Computed values

crystal & system & method & remark & net spin on all the Hf atoms [electrons] & net spin on all the Mg atoms [electrons] & net spin on all the O atoms [electrons] & net spin on all the Ti atoms [electrons] \\
\hline
monoclinic hafnium dioxide & Mg–Ti defect pair (Mg(Hf)–Ti(Hf)), q = -1, S = 1/2, approximately C1 symmetry & PBEsol on HSE06 geometries & this charge is never the stable one & -0.03 & 0.00 & 1.04 & 0.00 \\